[transition-state theory on PBE0-D3(BJ) on r2SCAN+rVV10 geometries] non-crystalline silicon oxycarbide containing 9 atom % C but no H (simulation cell Si42C10O64), one H2 molecule (remark: not checked against measurements; the glass is a bond-switching model; uncertain by an order of magnitude or more; a real film may be far more permeable): 5-cell median of log₁₀ permeability at 25 °C in the dilute limit, with permeability in mol·m/(m²·s·Pa) = -16.2, 5-cell median of log₁₀ permeability at 200 °C in the dilute limit, with permeability in mol·m/(m²·s·Pa) = -15.0, 5-cell median of log₁₀ permeability at 400 °C in the dilute limit, with permeability in mol·m/(m²·s·Pa) = -14.4, 5-cell median of log₁₀ permeability at 900 °C in the dilute limit, with permeability in mol·m/(m²·s·Pa) = -13.7
[r2SCAN] chromium-doped wurtzite AlN (4.17% of cation sites), stress-free, Al46Cr2N48 SQS supercell, one configuration: ε_11^S (static, ⊥ c) = 8.11, ε_33^S (static) = 9.54
[binary-encounter-Bethe (BEB) theory on Hartree-Fock orbitals with an ωB97M-V threshold] gaseous SnH2(C2H4), name: (ethylene)dihydridotin (remark: not checked against measurements): total electron-impact ionization cross section at the peak = 10.7 Å², incident electron energy at maximum ionization cross section = 58 eV
[r2SCAN with semicore states] InGaZnO4 (amorphous, quench rate = 270 K/ps), O atom (bonded to 3 In at 2.06 to 2.12 Å), quenched sample no. 6, free of defects (remark: such values missed their lab check; a learned potential made the glass): ¹⁷O C_Q = 4.09 MHz